Computed values

r2SCAN meta-GGA predicts that tetragonal W₄GeSi (I422) has a compression modulus of 284 GPa. r2SCAN with independent particles and HSE06's gap, at 589 nm predicts that triclinic Sr₂WO₄F₂ (P1̄) (gap: HSE06, wavelength: 589, thickness: 500) has a refractive index at 589 nm (for photon energies below the direct gap) of 1.77 and an optical birefringence at λ = 589 nm (provided ħω is below the direct bandgap) of 0.027. r2SCAN meta-GGA predicts that hexagonal Cs₂OsO₄ (P6₃/mcm) has an average volume per atom of 20 A^3/atom. r2SCAN+rVV10 gives orthorhombic RbMn₄SbTe₃ (Cmcm) an average volume per atom of 33 A^3/atom. HSE06 hybrid DFT predicts that monoclinic Lu₂Be₂O₅ (C2/c) has an average volume per atom of 10 A^3/atom. r2SCAN+rVV10 gives orthorhombic LiMnP (Pnma) a maximum on-site magnetic moment of 3.95 μ_B, a Js of 0.00 T and a magnetic energy difference ΔE = E_other − EFM (lowest-energy other order) of -353 meV per magnetic atom. r2SCAN meta-GGA predicts that tetragonal Mg₂Ni₂In (P4/mbm) has a shear modulus of elasticity of 30 GPa and a modulus of elasticity of 81 GPa. r2SCAN+rVV10 gives trigonal LiTl₃Br₆ (P3̄m1) a crystallographic density Dx of 5.96 g/cm³, a formation energy with respect to competing phases of 25 meV atom⁻¹ and a cohesive energy of the solid of 2.70 eV per atom.